{"formula": "ErKP2S7", "sg": "P21/c", "xc": "DFT (r2SCAN)", "maximum polar LO phonon wavenumber [cm^-1]": 641}
{"formula": "Cu3TeS3Cl", "sg": "R3m", "xc": "DFT (r2SCAN)", "maximum polar LO phonon wavenumber [cm^-1]": 354}
{"formula": "CdKAs", "sg": "P4/nmm", "xc": "r²SCAN and r²SCAN+rVV10", "maximum polar LO phonon wavenumber [cm^-1]": 190}
{"formula": "SrYAgTeSe2", "sg": "Cmcm", "xc": "r²SCAN and r²SCAN+rVV10", "maximum polar LO phonon wavenumber [cm^-1]": 211}
{"formula": "BaSrSn", "sg": "Pnma", "xc": "DFT (r2SCAN)", "maximum polar LO phonon wavenumber [cm^-1]": 137}
{"formula": "AgBO2", "sg": "Cc", "xc": "DFT (r2SCAN)", "maximum polar LO phonon wavenumber [cm^-1]": 1489}
{"formula": "MnMgF5", "sg": "P-1", "xc": "r²SCAN+U and HSE06", "maximum polar LO phonon wavenumber [cm^-1]": 760}
{"formula": "β-ErLiO2", "xc": "DFT (r2SCAN)", "maximum polar LO phonon wavenumber [cm^-1]": 707}
{"formula": "Sc11Nb3O24", "sg": "P1", "xc": "DFT (r2SCAN)", "maximum polar LO phonon wavenumber [cm^-1]": 810}
{"formula": "Zn2PdO4", "sg": "Imma", "xc": "DFT (r2SCAN)", "maximum polar LO phonon wavenumber [cm^-1]": 664}
{"formula": "GaFeAg2O4", "sg": "P-3m1", "xc": "r²SCAN+U and HSE06", "maximum polar LO phonon wavenumber [cm^-1]": 682}
{"formula": "UCr2O6", "sg": "P-31m", "xc": "r²SCAN+U and HSE06", "maximum polar LO phonon wavenumber [cm^-1]": 758}